W$_3$MoN$_4$ (No. 8) by DFT-PBEsol → volume per atom 10.0 Å³/atom
Mn$_2$Cu$_2$N (No. 123) by MACE-MPA-0 (machine-learned potential) → C$_{44}$ 78.10 GPa, isotropic Poisson ratio (VRH) 0.335, speed of sound (longitudinal, polycrystalline) 5.167 km s⁻¹, v$_t$ (polycrystal) 2.572 km s⁻¹, Debye temperature derived from elastic moduli 378.2 K
C₁₂H₈AgN₅O₃ (C2), 2 GPa by HSE06+D3(BJ) → theoretical E$_g$ (direct) 3.102 eV, hole effective mass m$_h$* harmonically averaged over directions 4.020 m0
CsRbO2 (C2/c) by DFT-r2SCAN → ΔE$_f$ -1.16 eV/atom
Ge$_5$Si$_7$C$_4$ (No. 6), at p = 20 GPa by DFT-r2SCAN → DOS within ~0.4 eV of E$_F$ 0.102 states/eV per atom
Ni3Cu3Ga2 (Pmmm) by optB86b-vdW (remark: doubtful) → DOS within ~0.2 eV of E$_F$ 0.364 states/eV per atom
PtCu$_6$Al$_7$ (No. 10) by DFT-HSE06 → ΔE$_f$ -0.32 eV/atom
Co$_2$AlSn (No. 63) by DFT-PBEsol → volume per atom 13.1 Å³/atom